| Crystal | Space group | Case | Functional | Remark | Result |
|---|---|---|---|---|---|
| the aqueous cleavage of the Si-Si bond of SiH2(SiH3)-SiH3 (a cluster model of silicon) by OH⁻ | - | 2 further explicit waters, etchant at 1 mol/L, associative path | PBE0-D3(BJ)/SMD//B3LYP-D4 | this method missed its lab check; the change with temperature is unreliable | log10 of the Eyring rate per bond in s⁻¹ (80 °C, 1 mol/L of etchant) 5.4 |
| HfZrO4 (hafnium zirconate) | Pc, No. 7 | Y-Ta pair (Y_Hf–Ta_Hf), polar orthorhombic phase, Hf and Zr in alternate (001) planes, charge +1, spin 1/2, about C1 symmetry, nucleus: Ta with 7 O at 1.93 to 2.20 Å, part of the defect, 4.32 Å from the atom with the most spin | DD-PBE0 on HSE06 geometries | a lower, rearranged state exists | net spin on the atom (in its Voronoi cell) -0.001 electrons |
| wurtzite aluminium nitride | P6_3mc, No. 186 | Ni dopant on an Al site (Ni_Al), charge 0, spin 3/2, about C3v symmetry, nucleus: Ni with 4 N at 1.93 to 1.95 Å, part of the defect and with the most spin | HSE06 | transition-metal guests' couplings missed their lab check; much of the isotropic part may be the PAW potential's error; the orbital term is left out, and may be large | isotropic ⁶¹Ni hyperfine coupling a 59.4 MHz |
| gaseous Y(OiPr)2 | - | name: diisopropoxoyttrium | ωB97M-V//ωB97X-D3(BJ) | not checked against measurements | adiabatic electron affinity 0.82 eV |
| Sb on Zr's site in amorphous ZrB2 | - | mean over sites | r2SCAN | not checked against measurements; a learned potential made the glass; some hops differ from the host atom's; sites were chosen for an easy hop of the host's atom | binding energy to a neighbouring Zr vacancy (positive if they attract) 0.44 eV; activation energy of the vacancy hop relative to Zr's own (barrier difference less binding) -0.88 eV |
| amorphous InGaO_x (In/Ga = 1/5) | - | O atom (neighbours Ga at 1.79 Å (which has 4 O), In at 2.00 Å (4 O); 2.5 Å from the defect) at an O vacancy (charge +2; the missing O was bonded to 4 Ga; nearest metals Ga at 2.2 Å, Ga at 2.3 Å, Ga at 3.1 Å, Ga at 3.1 Å and Ga at 3.1 Å) | HSE06 ΔSCF on r2SCAN geometries | not checked against measurements; a learned potential made the glass; includes a lasting rearrangement of the glass; without the cell's charged background, about 0.2 eV higher per unit of positive charge | core-level O 1s binding-energy shift (relative to its element's mean in the defect-free film) -1.03 eV |
| beta-gallium sesquioxide | - | Mg-Be pair (Mg_Ga–Be_Ga), charge -1, spin 1/2, on the Ga site with 4 O at a mean 1.84 Å and the Ga site with 6 O at a mean 2.00 Å, about C1 symmetry, nucleus: O with 3 Ga at 1.86 to 1.96 Å, 2.61 Å from the atom with the most spin | HSE06 | - | principal ¹⁷O hyperfine value (smallest in size) -4.43 MHz; principal ¹⁷O hyperfine value (middle in size) -4.48 MHz; principal ¹⁷O hyperfine value (largest in size) -50.2 MHz; core-polarization part of the isotropic ¹⁷O hyperfine coupling 12.8 MHz |
| wurtzite GaN | P63mc | Cu on Ga's site, neutral, 2 unpaired electrons | HSE06 | its small supercell probably lowers the symmetry; rough, as its electronic state depends on the k-points | distance from Cu to N (the 4th nearest N) 2.00 Å; stretching force constant between Cu and N (the 4th nearest N) 2.2 eV/Å² |
| zinc-blende GaAs | F-43m | Ag on Ga's site, charge -1, spin 1/2, about C1 symmetry, nucleus: Ga with 4 As at 2.43 to 2.47 Å, 2.43 Å from the atom with the most spin | HSE06 | sensitive to the k-mesh; the isotropic part lacks core polarization | principal ⁶⁹Ga hyperfine value (smallest in size) -29.4 MHz; principal ⁶⁹Ga hyperfine value (middle in size) -35.6 MHz; principal ⁶⁹Ga hyperfine value (largest in size) -37.6 MHz |
| substitution step from [TeO(OH)2(H2O)2] + H3PO4 to [Te(H2PO4)(OH)3(H2O)] + H2O in water | - | ligand, in any protonation state: phosphate | r2SCAN-D4/SMD//B3LYP-D4 with 12 explicit outer waters | not checked against measurements, and ωB97M-V/SMD's mean absolute error on binding constants is 2.5 log units | log10 of the equilibrium constant at 25 °C -1.7 |
| bare MgO(100) | - | band of the Si-C stretch of CH3 bonded to Mg and Si (mixed with the symmetric Si-C stretch of CH3 bonded to Si; one mode per cell) at the reacting site after the step SiMe3(NMe2) → SiMe3* + NMe2*, 1.4 nm² cell | r2SCAN+rVV10 | not checked against measurements; the product may have lower forms | infrared intensity (per cell, field normal to the surface) 4.0 km/mol |
| bare Ag(111) surface | - | ordered monolayer of the phosphonic acid C12H27O3P (R-PO(OH)2 → RPO3* + H2, R = dodecyl), 4.63 molecules/nm², 1 per cell | optB88-vdW on rev-vdW-DF2 geometries | not checked against measurements | reaction energy per molecule (from the uncoated surface and the gas, negative if favourable) -1.11 eV |
| (100) surface of LiF | - | ligand transfer F* + TiCl4 → Cl* + TiFCl3, which hands Cl to a top Li atom (originally bonded to 5 F), 1.18 nm² surface cell | r2SCAN+rVV10 | the saddle covers only part of the step | Bader charge of the reacting Li atom at the transition state 0.91 e; Bader charge of the reacting F atom at the transition state -0.91 e; Bader charge of the reacting Ti atom at the transition state 2.05 e; Bader charge of the reacting Cl atom at the transition state -0.52 e |
| CH3CH(CH3)OH* → CH3CH(CH3)O* + H* on Cp-precovered Rh(111) (1.9 Cp/nm²) | - | surface cell area 1.57 nm² | RPBE//rev-vdW-DF2 | the clean surface's cell may differ in width | energy of the transition state less that on the clean surface, both relative to the gas 0.14 eV |
| Si dangling bond back-bonded to two N and one O near the Si4O5N2/Si(001) interface | - | 1.9 Å into the amorphous Si4O5N2 from interface 1, total charge 0, reaction: Si-Cl + H2O → Si-OH + HCl | HISS | one path at one site in one model; not checked against measurements | reaction energy (final less initial state) -0.40 eV |
| GaAlSb2 | P-4m2, No. 115 | Pd dopant on a Ga site (Pd_Ga), alloy with ordered site occupancies | r2SCAN+rVV10 | - | distance from the Pd atom to its nearest neighbour, Sb (charge 0) 2.58 Å; displacement of the Pd atom from the lattice site (charge 0) 0.09 Å; distance from the Pd atom to its nearest neighbour, Sb (charge -2) 2.58 Å; displacement of the Pd atom from the lattice site (charge -2) 0.03 Å |
| gas-phase formation of IrH(acac)(SH)(CO)2 from Ir(acac)(CO)2 and H2S via oxidative addition | - | acac: acetylacetonate | transition-state theory with Eckart tunneling on ωB97M-V//ωB97X-D3(BJ) | this method missed its lab check on rates; may be far slower at low pressure | log10 of the rate constant in cm³ molecule⁻¹ s⁻¹ (100 °C, high-pressure limit) -25.3; log10 of the rate constant in cm³ molecule⁻¹ s⁻¹ (200 °C, high-pressure limit) -22.8; log10 of the rate constant in cm³ molecule⁻¹ s⁻¹ (300 °C, high-pressure limit) -21.0; log10 of the rate constant in cm³ molecule⁻¹ s⁻¹ (400 °C, high-pressure limit) -19.8 |
| Ga DB (N_3 back-bonds) with added F near the SiO2/GaN(1-100) interface | - | 0.7 Å deep in GaN, measured from interface 2 | HSE06 | one site in one model; shallow levels aren't counted; a lower structure may be missing | stable charge across the gap of GaN 0.00 e |
| the reaction SiHI3* → SiI3* + H* on Co/Si-terminated CoSi2(110) | - | - | rev-vdW-DF2 | this method missed its lab check; it probably has a faster way to split; the saddle is mainly another motion than the bond's breaking | activation barrier from the adsorbed reactant 0.29 eV; energy of the transition state relative to the gas-phase reactant -0.81 eV |
| clean Mo(110) surface | - | band of the rock of CH3 bonded to N (the 2nd highest in wavenumber of 4 such; one mode per cell) at the reacting site after the step SiMe3(NMe2) → SiMe3* + NMe2*, cell area 1.1 nm² | r2SCAN+rVV10 | such values missed their lab check in r2SCAN+rVV10; the product may have lower forms | harmonic wavenumber 1123 cm-1; harmonic wavenumber with D in place of H 913 cm-1 |
| OH-terminated α-cristobalite SiO2(101) with 4.9 single Si-OH groups per nm² | - | band of the O-H stretch of hydrogen-bonded OH bonded to Si (the higher in wavenumber of 2 such; one mode per cell) at the reacting site after the step Hf-O-H* + AlMe3 → Hf-O-AlMe2* + CH4 (earlier: HfCl4 binds at O-H and loses Cl as HCl, then H2O replaces the grafted group's Cl with OH, releasing HCl (three times)), cell area 1.6 nm² | r2SCAN+rVV10 | such values missed their lab check in r2SCAN+rVV10; the product may have lower forms; rough for a hydrogen-bonded group | anharmonic wavenumber (Morse estimate) 3304 cm-1 |
| reaction Ti(CH3)* + H* → Ti* + CH4* on Si/Ti-terminated C54-TiSi2(131) (axes a < b < c) | - | - | optB88-vdW//rev-vdW-DF2 | this method puts whole depositions too far uphill | reaction energy (each species adsorbed separately) 0.09 eV |
| near-interfacial V_O defect with one S atom added, a-HfO2 on a-InGaZnO4 | - | at a depth of 5.7 Å in amorphous HfO2 from interface 1 | TASK | one site in one model; one charge is only metastable; the passivant doesn't stay bonded at the defect; includes a wider rearrangement of the stack; an unsure charge correction; its depth differs with its charge; the same calculation in HSE06 missed its lab check | transition level above valence band of amorphous InGaZnO4 (+6/+5) 2.91 eV |
| amorphous In-Ga-Zn oxide (In:Ga:Zn = 1:3:6) | - | Zn atom (neighbours O at 1.91, 1.96 and 2.02 Å; H at 1.67 Å; nearest metal Zn at 2.88 Å; 1.67 Å from the defect) at an O vacancy with one H 2.4 Å away (charge -1; as H on metal; the missing O was bonded to 2 In, 1 Ga and 1 Zn; the metals nearest to the vacant site are In at 1.7 Å, Ga at 1.9 Å, Zn at 2.3 Å, In at 2.6 Å and Zn at 3.4 Å) | r2SCAN | not checked against measurements; a learned potential made the glass; it may ionize in a larger cell; metals trap two of the electrons, and in HSE06 such forms are almost never as stable as charge +1; without the cell's charged background, about 0.2 eV higher per unit of positive charge; with the core hole its sign may differ | initial-state Zn 1s binding-energy shift (relative to its element's mean in the defect-free film) 0.18 eV; initial-state Zn 1s binding-energy shift (relative to the same atom without the defect) -0.05 eV |
| 4H-carborundum | - | C-S pair (C_i–S_C), 4H polytype, charge +1, spin 1/2, on the hexagonal site of C, about C1 symmetry, nucleus: C with 1 C at 1.42 Å and 2 Si at 1.73 to 1.97 Å, part of the defect and with the most spin | HSE06 | - | principal ¹³C hyperfine value (smallest in size) -8.55 MHz; principal ¹³C hyperfine value (middle in size) -10.3 MHz; principal ¹³C hyperfine value (largest in size) 134 MHz; core-polarization part of the isotropic ¹³C hyperfine coupling -55.2 MHz |
| (10-10) surface of β-phase Si3N4, originally clean, then O-substituted (2 N replaced by 3 O, 3.0 per nm²) | - | recoil ejection of SiO from the surface, outward-normal kick to the whole SiO group incl. shared ligands, 1 Si-N, 2 Si-O and 1 O-Si bonds to the surface, Si 1.04 Å below the highest atom, 1.32 nm² cell, 0 K | RPBE on r2SCAN geometries | not checked against measurements | frozen-atom removal energy (to take neutral SiO far away with every atom frozen) 13.27 eV |
| bare Ir(111) surface | - | ordered monolayer of the alkyne C6H10 (R-C≡CH → RCC* + ½ H2, R = butyl), 3.93 molecules/nm², 1 per cell | rev-vdW-DF2 | not checked against measurements; a thicker slab probably binds a little more strongly | reaction energy per molecule (from the uncoated surface and the gas, negative if favourable) -1.94 eV; reaction energy per area (from the uncoated surface and the gas, negative if favourable) -7.6 eV/nm² |
| clean NiSi(010) slab (Miller indices referred to the Pnma cell with b shortest) | - | surface Si atom (bonded to 4 Ni and Si, and to O of the adsorbate; level with the adsorbate-free surface's top heavy atom) beside intact adsorbed Cr(CO)6, areal coverage of 0.89 per square nanometer | r2SCAN ΔSCF on r2SCAN+rVV10 geometries | its lab check passed, but had no case like this; the thin slab distorts; the surface is metastable, as it has a lower form; at best metastable, as a reacted form is lower | core-level Si 2p3/2 binding energy (from the Fermi level, calibrated to one measured line) 99.78 eV; core-level Si 2p3/2 binding-energy shift (relative to the substrate's own line) 0.21 eV; initial-state part of the Si 2p3/2 shift (relative to the substrate's own line) -0.01 eV; final-state (screening) part of the Si 2p3/2 shift (relative to the substrate's own line) 0.22 eV |
| diamond cubic elemental silicon | - | interstitial Ti atom (Ti_i), charge 0, spin 1, about C3v symmetry, nucleus: Ti with 10 Si at 2.43 to 2.78 Å, part of the defect and with the most spin | HSE06 | not checked against measurements; the ground state is unsure | quadrupole coupling eQVzz/h of ⁴⁷Ti -4.78 MHz; field-gradient asymmetry η 0.00 |
| zinc-blende gallium monophosphide | - | vacancy-O pair (V_Ga–O_P), charge 0, spin 1, about C3v symmetry, nucleus: P with 3 Ga at 2.34 to 2.36 Å, with the most spin, mean of 3 alike | HSE06 | the isotropic part lacks core polarization | isotropic ³¹P hyperfine coupling a 250 MHz; axial ³¹P hyperfine coupling b (A∥ = a + 2b) 77.5 MHz |
| extra oxygen atom in an interstitial position near the boundary between HfO2/SiO2 and the (001) face of Si0.5Ge0.5 strained to match silicon | - | 0.1 Å into the amorphous SiO2 from interface 1, the upper (001) face of Si0.5Ge0.5 against SiO2, bonded to 2 Si at charge 0, bonded to 2 Si at charge -2, Fermi level at the VBM of Si0.5Ge0.5, against O2 molecules | r2SCAN | one site in one model; the defect moves or rebonds away from this site; not checked against measurements | formation energy (charge -2) -1.40 eV |
| amorphous InZnO_x (In/Zn = 1/3) | - | In atom (bonded to 5 O; 2.85 Å from the defect) at interstitial H (charge +1; as a hydroxyl; nearest metals Zn at 2.4 Å, Zn at 2.5 Å, In at 2.6 Å, In at 2.9 Å and Zn at 2.9 Å) | HSE06 on r2SCAN geometries | such values missed their lab check, which had only other elements; a learned potential made the glass; includes a lasting rearrangement of the glass | quadrupole coupling C_Q of ¹¹⁵In 260 MHz |